{"compound": "strontium aluminum ruthenium oxide (Sr₄AlRuO₈)", "space_group": "Cmmm", "method": "DFT-r2SCAN", "field gradient Vzz (Al) [×10²¹ V/m²]": -2.05, "field gradient's asymmetry (Al)": 0.00, "quadrupole coupling size (Al) [MHz]": 7.27, "highest NQR line (Al) [MHz]": 2.18, "field gradient Vzz (Ru) [×10²¹ V/m²]": 1.73, "field gradient's asymmetry (Ru)": 0.04}
{"compound": "yttrium cobalt copper carbide (Y₂CoCuC)", "space_group": "P4/mmm", "method": "DFT-r2SCAN", "field gradient Vzz (Y) [×10²¹ V/m²]": -16.6, "field gradient's asymmetry (Y)": 0.20, "field gradient Vzz (Co) [×10²¹ V/m²]": -8.14, "field gradient's asymmetry (Co)": 0.00, "quadrupole coupling size (Co) [MHz]": 82.7, "highest NQR line (Co) [MHz]": 17.7}